[GGA-PBEsol] GaIn2NAs2 in Imm2 (remark: doubtful: it includes the strain energy of another functional's geometry): enthalpy of formation = -0.04 eV per atom
[GGA-PBEsol] Sn2GeP4 in P21/m: enthalpy of formation = 0.26 eV per atom